| crystal | system | method | remark | result |
|---|---|---|---|---|
| a free-standing (011) film of 8 cation layers cut from polar orthorhombic (Pca21) HfO2 | polar axis c, with 1 × (O replaced by N on the positive face and O replaced by F on the negative face) per 37 Å² cell | LDA on r2SCAN+rVV10 geometries | not checked against measurements; the bare film is only metastable | energy change from the bare film (per pair of charges put on the faces, taking up HF and NH3 and giving off H2O, negative if favorable) -0.065 eV |
| free-standing (101) slab of polar orthorhombic (Pca21) Hf₀.₅Zr₀.₅O₂ with 8 cation layers | polarization along the c axis, alternating Hf/Zr layers, coverage of 3 HF per 37 Å² on each surface | PBEsol on r2SCAN+rVV10 geometries | not checked against measurements; includes the effect of the field from its faces' net charge; the bare film is only metastable; it may have no barrier to the lower form; only metastable | [E(slab + n HF) − E(bare slab) − n E(HF)]/n -1.891 eV |